Compound & Theory & Remark & Result \\
\hline
one W adatom at the triangular-microfaceted B step of the Os(0001) surface & transition-state theory on r2SCAN+rVV10 & this method missed its lab check on barriers & downhill hop rate across the step edge, per path, 25 °C 0.00022 s⁻¹; downhill hop rate across the step edge, per path, 100 °C 0.38 s⁻¹; downhill hop rate across the step edge, per path, 250 °C 1900 s⁻¹; downhill hop rate across the step edge, per path, 400 °C 210000 s⁻¹ \\
a single Ir adatom at a close-packed step of Nb(110) & transition-state theory on r2SCAN+rVV10 with PBEsol's prefactor & this method missed its lab check on barriers; the adatom is metastable, as it's lower once it enters or rearranges the surface; the program warned about an electronic state; the slab's magnetism may be an artefact & downhill hop rate across the step edge, per path, 25 °C 2.6e-15 s⁻¹; downhill hop rate across the step edge, per path, 100 °C 5.9e-10 s⁻¹; downhill hop rate across the step edge, per path, 250 °C 0.00074 s⁻¹; downhill hop rate across the step edge, per path, 400 °C 1.8 s⁻¹ \\
one Sn adatom at the triangular-microfaceted B step of the Ag(111) surface & transition-state theory on r2SCAN+rVV10 & this method missed its lab check on barriers; the adatom is metastable, as it's lower once it enters or rearranges the surface & downhill hop rate across the step edge, per path, 25 °C 470 s⁻¹; downhill hop rate across the step edge, per path, 100 °C 36000 s⁻¹; downhill hop rate across the step edge, per path, 250 °C 5.1e+06 s⁻¹; downhill hop rate across the step edge, per path, 400 °C 8e+07 s⁻¹ \\
one Pt adatom at the A step of Ti(0001), the step with a square microfacet & transition-state theory on RPBE with PBEsol's prefactor & the same calculation in r2SCAN+rVV10 missed its lab check on barriers & downhill hop rate across the step edge, per path, 25 °C 3.3e-08 s⁻¹; downhill hop rate across the step edge, per path, 100 °C 0.00030 s⁻¹; downhill hop rate across the step edge, per path, 250 °C 10 s⁻¹; downhill hop rate across the step edge, per path, 400 °C 3200 s⁻¹ \\
one Ta adatom at the A step of Pd(111), the step with a square microfacet & transition-state theory on PBEsol & the same calculation in r2SCAN+rVV10 missed its lab check on barriers; the adatom is metastable, as it's lower once it enters or rearranges the surface & downhill hop rate across the step edge, per path, 25 °C 6e-18 s⁻¹; downhill hop rate across the step edge, per path, 100 °C 5.2e-12 s⁻¹; downhill hop rate across the step edge, per path, 250 °C 3e-05 s⁻¹; downhill hop rate across the step edge, per path, 400 °C 0.17 s⁻¹ \\
a single In adatom at an A step (with a square microfacet) of Ru(0001) & transition-state theory on RPBE with PBEsol's prefactor & the same calculation in r2SCAN+rVV10 missed its lab check on barriers & downhill hop rate across the step edge, per path, 25 °C 1.6e+10 s⁻¹; downhill hop rate across the step edge, per path, 100 °C 3.6e+10 s⁻¹ \\